Calculated properties

crystal, space group, system, functional, remark, result
homogeneous gas-phase protolytic reaction between Rh(NH2)3F3 and NH3 producing Rh(NH2)4F2 and HF, -, -, ωB97X-D3(BJ), spin-contaminated, reacting Rh-F bond length in reactant 1 1.95 angstrom; Rh–F Mayer bond order in the first reactant (reacting bond) 0.70; Hirshfeld partial charge on the Rh atom of the first reactant 0.63 e
alpha-Al2O3, -, "zinc-zinc pair (Zn_Al–Zn_Al), charge 0, spin 1, about Ci symmetry, nucleus: O with 3 Al at 1.83 to 1.97 Å and 1 Zn at 2.10 Å, 2.61 Å from the atom with the most spin, mean of 2 alike", r2SCAN on HSE06 geometries, "HSE06, which gave the structure, may spread the hole too far", eQV_zz/h at the ¹⁷O nucleus 1.80 MHz; spin density integrated over the atom's Voronoi cell 0.065 electrons
"RuF5 + (CH3)3CNH2 → Ru((CH3)3CNH)F4 + HF (protonolysis, gas phase)", -, -, PBE0-D3(BJ)//ωB97X-D3(BJ), the same calculation in ωB97M-V missed its lab check on activation energies, enthalpy of activation at 298 K relative to the separated reactants on the quartet path -99.1 kJ/mol
"α-quartz SiO2(10-10) with 7.6 vicinal silanols per nm², after replacing 0.8 OH per nm² by F", -, "reaction OH(surface) + HF(g) → F(surface) + H2O(g), 1.31 nm² slab cell", RPBE//r2SCAN+rVV10, not checked against measurements, mean reaction energy between zero coverage and this coverage -0.22 eV
amorphous In-Ga-Zn oxide (In:Ga:Zn = 1:4:1), -, "O atom (bonded to 3 In; 3.41 Å from the defect) at interstitial H (charge +1; as a hydroxyl; nearest metals Zn at 2.4 Å, Ga at 2.5 Å, Ga at 2.5 Å, In at 2.7 Å and In at 2.8 Å)", r²SCAN, "not checked against measurements; a learned potential made the glass; without the cell's charged background, about 0.2 eV higher per unit of positive charge; with the core hole its sign may differ", "O 1s binding energy shift in the initial-state approximation, relative to the O mean in the pristine film -0.43 eV; ΔEB(O 1s, initial state) with respect to the same site in the defect-free cell 0.27 eV"
SiHCl2 adsorbed on Ni/Si-terminated NiSi(111) precovered with 1.9 dmap per nm², -, "1.54 nm² cell, dmap: 1-dimethylamino-2-propoxide", rev-vdW-DF2, the layer has a lower arrangement that the search missed, q_Bader(ads) -0.46 e; adsorbate-induced work function change 0.87 eV; wavenumber of the stiffest harmonic adsorbate mode 2150 1/cm
amorphous InGaZnO4 of low density (4.75 g/cm³), -, "O atom (bonded to 1 In and 3 Zn; 3.64 Å from the defect) at interstitial H (charge +1; as a hydroxyl; nearest metals Ga at 2.4 Å, Zn at 2.6 Å, In at 2.7 Å, Ga at 3.2 Å and Zn at 3.3 Å)", LAK on r2SCAN geometries, such values missed their lab check; a learned potential made the glass; includes a lasting rearrangement of the glass, C_Q (e²qQ/h) of ¹⁷O -2.73 MHz
arsenic diffusion along the Σ5 (210)[001] symmetric tilt grain boundary in fcc rhodium, -, -, PBEsol, the same calculation in r2SCAN missed its lab check, energy of substitutional As above the most favourable As configuration there 0.00 eV; energy difference between the substitutional As–vacancy pair on Rh sites and the most stable state of As there 1.25 eV; energy difference between the As interstitial or interstitialcy and the most stable state of As there 0.59 eV
an O vacancy with added S near the interface of SiO2 on the polar faces of 4H-SiC, -, "0.7 Å into the amorphous SiO2 from interface 2, the C face, (000-1), of 4H-SiC against SiO2", HSE06, one site in one model, "integrated spin density in charge state -1 1 μB; nearest-neighbour distance of the S atom (S–Si), q = -1 2.039 angstrom; IAO charge of the S atom, charge state -1 -0.46 e; largest local magnetic moment by Hirshfeld analysis, on C, charge state -1 0.34 μB"
additional H atom in a-Ta4N, -, averaged over cells, r²SCAN, not checked against measurements; a learned potential made the glass, "zero-point correction to the solution energy at the most stable site from H2 gas 0.07 eV; zero-point energy correction to the activation energy for permeation, H2(g) reference 0.05 eV; ZPVE correction to the diffusion activation energy -0.01 eV"
Al(C2H5)2Cp adsorbed on Al-terminated NiAl(100), -, -, rev-vdW-DF2, "this method missed its lab check on binding energies; an adsorbate's ring lies on the surface, and has nearly left its metal", "G_ads (harmonic), 10 Pa, 200 °C -1.39 eV; G_ads (harmonic), 10 Pa, 300 °C -1.06 eV; G_ads (harmonic), 10 Pa, 400 °C -0.73 eV"
monoclinic ZrO2, P21/c, "F on O's site next to Nb on Zr's site, charge 0, spin 1, on the O site with 3 Zr at a mean 2.09 Å, about C1 symmetry, nucleus: O with 3 Zr at 2.14 to 2.27 Å and 1 Nb at 2.28 Å, 2.28 Å from the atom with the most spin", HSE06, -, oxygen-17 hyperfine interaction tensor eigenvalue closest to zero -0.28 MHz; ¹⁷O HFC principal value Aii (second largest in magnitude) -1.10 MHz; principal component of A(¹⁷O) with the largest absolute value 3.27 MHz; core-polarisation term of the isotropic ¹⁷O HFCC 0.64 MHz
gaseous SnI3, -, name: tin triiodide, binary-encounter-Bethe (BEB) theory on G0W0 levels//ωB97X-D3(BJ), not checked against measurements, Maxwellian-averaged ionization rate coefficient at an electron temperature of 2 eV 1.3e-15 m³/s; Maxwellian-averaged ionization rate coefficient at an electron temperature of 3 eV 9e-15 m³/s; Maxwellian-averaged ionization rate coefficient at an electron temperature of 5 eV 4.8e-14 m³/s; Maxwellian-averaged ionization rate coefficient at an electron temperature of 10 eV 2e-13 m³/s
clean monoclinic HfO2(-111) surface, -, "Co atom (in C12H10Co2O6; bonded to 5 C and Co, and to O of the surface) of reacted dicobalt hexacarbonyl tert-butylacetylene (rearranged), θ = 0.76 nm⁻²", r2SCAN ΔSCF on r2SCAN+rVV10 geometries, "not checked against measurements; other products may be lower; less sure, as electrons probably drifted into a level that the hole pulls down; less sure for a transition metal in a compound", core-level Co 2p3/2 binding-energy shift (relative to Co bonded to 5 C and Co in gaseous CCTBA) -0.15 eV; final-state (screening) part of the Co 2p3/2 shift (relative to Co bonded to 5 C and Co in gaseous CCTBA) -0.88 eV
gas-phase protolysis Ti(N(CH3)2)2Cl2 + HCOOH → Ti(N(CH3)2)2(HCOO)Cl + HCl, -, -, ωB97X-D3(BJ), -, S(products) − S(reactants) at 298 K and 1 bar -38.5 J/(mol K); zero-point energy correction to the reaction enthalpy -10.1 kJ/mol
hexagonal Ru, "P6_3/mmc, hexagonal", "(0001) cleavage through a layer of substitutional Mo on Ru sites, Mo areal density 3.95 nm⁻², i.e. 1 per 4 in-plane primitive cells, uncharged cell, interlayer spacing 2.13 Å at the cut", r²SCAN, -, normal traction Tn at rigid opening δ = 2.2 Å 7.93 GPa
hexagonal C1 Si1, "P6_3mc, hexagonal", "As_C at a single Shockley stacking fault (1SSF) of type (3,1) on (0001), 4H polytype, Zhdanov stacking sequence running towards the silicon face, in the +1 charge state", HSE06 on r2SCAN geometries (VASP), not checked against measurements; uncertain by about 0.005 eV from the potential step across the fault, "energy change on moving the guest from a bulk cubic site on its lower-energy side of the polar fault to the site nearest the fault plane (negative if bound) 0.113 eV; segregation energy (on the site near the fault that is lowest in r2SCAN, but not in this method, negative if bound, from the bulk's cubic site, from the side of the polar fault on which the guest's energy is lower) 0.016 eV"
Si, -, "bismuth-sulfur pair (Bi_Si–S_Si), charge 0, spin 1/2, about Cs symmetry, nucleus: Si with 4 Si at 2.36 to 2.37 Å, 5.85 Å from the atom with the most spin, mean of 2 alike", r2SCAN on HSE06 geometries, probably depends on the cell's size; the isotropic part lacks core polarization, A_iso(²⁹Si) -21.0 MHz; b(²⁹Si) (A∥ = a + 2b) -0.59 MHz
interstitial Hf in amorphous W36Si14N50, -, "inserted into the largest voids, then relaxed, average over sites", r²SCAN, a learned potential made the glass, Bader charge of Hf at its equilibrium site 2.25 e; volume assigned to hafnium at rest by Bader partitioning of the charge density 12.0 Å³; magnetic moment of Hf at rest 0 μB; dNN of Hf at its relaxed site 2.08 angstrom
hexagonal palladium silicide (Pd2Si), "P-62m, hexagonal", "unsupported nanowire of diameter 0.96 nm with its axis along [2-1-10], made, periodic Pd22Si11 cell of 33 atoms, current parallel to the wire, at 300 K", r²SCAN, not checked against measurements; partly reconstructed from the ideal cut, ballistic conductance G with a rigid -0.2 eV shift of the Fermi level 1.11 G₀; ballistic conductance G with a rigid -0.1 eV shift of the Fermi level 2.98 G₀; ballistic conductance G with a rigid +0.1 eV shift of the Fermi level 1.94 G₀; ballistic conductance G with a rigid +0.2 eV shift of the Fermi level 1.97 G₀
clean GaAs(110), -, "reaction H2 → H* + H* (dissociative adsorption), in-plane supercell area 1.35 nm²", ωB97M-V//r2SCAN+rVV10, r2SCAN+rVV10 missed its lab check on barriers, "activation energy from the adsorbed state 1.52 eV; transition-state energy relative to the separated reactants 1.41 eV; reverse barrier height Eb,rev 1.10 eV; Ea,overall (largest energy increase from any state to a later one) 1.52 eV"
gaseous As(OEt), -, name: ethoxoarsenic, binary-encounter-Bethe (BEB) theory on G0W0 levels//ωB97X-D3(BJ), not checked against measurements, energy of the electron-impact ionisation cross-section maximum 71 eV
(001)-oriented polar orthorhombic ZrO2 (space group Pca2_1) between short-circuited (110)-oriented molybdenum electrodes, -, "8 cation planes thick, bcc Mo strained to fit the film, abrupt single-domain model, polarization counted from cubic fluorite, with 1/2 H added for each outermost cation at its top interface, polarized toward the top interface, at the interface that the polarization points toward", r2SCAN+rVV10, not checked against measurements; the film reconstructed here, 2D density of Zr(film)···Mo(electrode) close contacts 27.5 per nm²; closest Zr(film)···Mo(electrode) contact 2.78 angstrom; average Zr(film)–Mo(electrode) contact distance 3.28 angstrom
otherwise H-covered Si/Ge(001)-(2×1) with 1 ML Si, -, "reaction Cl* + H* → HCl(g) (recombinative desorption) at the two atoms of one dimer (Si-Cl and Si-H), in-plane supercell area 2.56 nm²", r2SCAN+rVV10, -, change in zero-point energy on reaction to the separated products -0.07 eV